First-principles data

## Al single atom on pristine 1H-phase MoTe2 monolayer, free-standing
RPBE on r2SCAN+rVV10 geometries results
remark: not checked against measurements
barrier to pass through the sheet from its deepest site: 1.75 eV

## one Ta atom on a free-standing GaSe monolayer missing one Se atom from its upper face
HSE06+rVV10 on r2SCAN+rVV10 geometries results
remark: not checked against measurements; the atom pulls one of the sheet's from its place; leaving the opening costs more
barrier to pass through the sheet from its deepest site: 2.51 eV

## single Mo atom on unsupported 1H-phase MoS2 monolayer with one substitutional O at an upper-face S site
RPBE on r2SCAN+rVV10 geometries results
remark: not checked against measurements; assumes that the spin changes freely
barrier to pass through the sheet from its deepest site: 3.60 eV

## one Ir atom on free-standing monolayer GaSe with one Se vacancy in the upper face
r2SCAN+rVV10 results
remark: not checked against measurements; assumes that the spin changes freely; leaving the opening costs more
barrier to pass through the sheet from its deepest site: 6.06 eV

## one Cu atom on a free-standing GaSe monolayer missing one Se atom from its upper face
RPBE on r2SCAN+rVV10 geometries results
remark: not checked against measurements; leaving the opening costs more
barrier to pass through the sheet from its deepest site: 1.22 eV

## one Zr atom on an ideal, vacancy-free hexagonal bilayer SiO2 film (free-standing)
r2SCAN+rVV10 results
remark: not checked against measurements; assumes that the spin changes freely
barrier to pass through the sheet from its deepest site: 2.32 eV

## one Hf atom on free-standing pristine monolayer 1H-MoTe2
r2SCAN+rVV10 results
remark: not checked against measurements; the top is a crossing of two electronic states; assumes that the spin changes freely
barrier to pass through the sheet from its deepest site: 4.13 eV

## one titanium atom on free-standing monolayer 1H-MoTe2 with one molybdenum vacancy
r2SCAN+rVV10 results
remark: not checked against measurements; the top is a crossing of two electronic states; leaving the opening costs more
barrier to pass through the sheet from its deepest site: 5.51 eV

## one Cr atom on a free-standing GaSe monolayer missing one Se atom from its upper face
RPBE on r2SCAN+rVV10 geometries results
remark: not checked against measurements; the highest hop lies on one face, not in the crossing; leaving the opening costs more
barrier to pass through the sheet from its deepest site: 2.31 eV

## one Ru atom on free-standing monolayer 1T-TiS2 with one S vacancy in the upper face
RPBE on r2SCAN+rVV10 geometries results
remark: not checked against measurements; a lower state that displaces an atom of the sheet isn't counted
barrier to pass through the sheet from its deepest site: 1.54 eV

## one Cu atom on an ideal, vacancy-free hexagonal bilayer SiO2 film (free-standing)
r2SCAN+rVV10 results
remark: not checked against measurements
barrier to pass through the sheet from its deepest site: 0.41 eV

## one Y atom on defect-free freestanding single-layer 1T-PtSe2
r2SCAN+rVV10 results
remark: not checked against measurements; may not be converged
barrier to pass through the sheet from its deepest site: 2.35 eV

## Zn adatom on a free-standing 1T-PtS2 monolayer with a nearest-neighbour S divacancy across the layer, one vacancy in the top and one in the bottom face
HSE06+rVV10 on r2SCAN+rVV10 geometries results
remark: not checked against measurements; the empty opening is metastable
barrier to pass through the sheet from its deepest site: 0.97 eV

## one Ir atom on free-standing monolayer 1H-WSe2 with one W vacancy
RPBE on r2SCAN+rVV10 geometries results
remark: not checked against measurements; leaving the opening costs more
barrier to pass through the sheet from its deepest site: 4.17 eV

## one Ti atom on free-standing pristine monolayer 1T-PtS2
RPBE on r2SCAN+rVV10 geometries results
remark: not checked against measurements; may not be converged
barrier to pass through the sheet from its deepest site: 2.48 eV

## single Cr atom on unsupported 1H-phase MoTe2 monolayer with one substitutional O at an upper-face Te site
HSE06+rVV10 on r2SCAN+rVV10 geometries results
remark: not checked against measurements; assumes that the spin changes freely
barrier to pass through the sheet from its deepest site: 1.70 eV

## one Co atom on free-standing pristine monolayer InSe
rev-vdW-DF2 on r2SCAN+rVV10 geometries results
remark: not checked against measurements
barrier to pass through the sheet from its deepest site: 1.10 eV

## one Li atom on free-standing monolayer 1H-WSe2 with one W vacancy
HSE06+rVV10 on r2SCAN+rVV10 geometries results
remark: not checked against measurements; leaving the opening costs more
barrier to pass through the sheet from its deepest site: 0.96 eV

## single yttrium adatom on suspended monolayer GaS without defects
rev-vdW-DF2 on r2SCAN+rVV10 geometries results
remark: not checked against measurements; assumes that the spin changes freely; a lower state that displaces an atom of the sheet isn't counted
barrier to pass through the sheet from its deepest site: 1.55 eV

## one Re atom on free-standing pristine monolayer 1H-MoTe2
rev-vdW-DF2 on r2SCAN+rVV10 geometries results
remark: not checked against measurements
barrier to pass through the sheet from its deepest site: 3.64 eV

## one Rh atom on free-standing monolayer 1H-MoS2 with a 21.8° tilt boundary of pentagons and heptagons, with S-S bonds
HSE06+rVV10 on r2SCAN+rVV10 geometries results
remark: not checked against measurements; assumes that the spin changes freely; leaving the opening costs more
barrier to pass through the sheet from its deepest site: 2.04 eV

## one Zn atom on free-standing monolayer 1H-TaS2 with one Ta vacancy
r2SCAN+rVV10 on rev-vdW-DF2 geometries results
remark: not checked against measurements; leaving the opening costs more; noisy, as this method makes the sheet falsely magnetic
barrier to pass through the sheet from its deepest site: 0.89 eV

## lone molybdenum (Mo) atom on free-standing pristine monolayer 1H-WSe2, lattice stretched 6% in both in-plane directions
RPBE on r2SCAN+rVV10 geometries results
remark: not checked against measurements; may not be converged
barrier to pass through the sheet from its deepest site: 2.90 eV

## one bismuth atom on free-standing monolayer 1H-WSe2 with one tungsten vacancy
rev-vdW-DF2 on r2SCAN+rVV10 geometries results
remark: not checked against measurements; assumes that the spin changes freely; leaving the opening costs more
barrier to pass through the sheet from its deepest site: 2.28 eV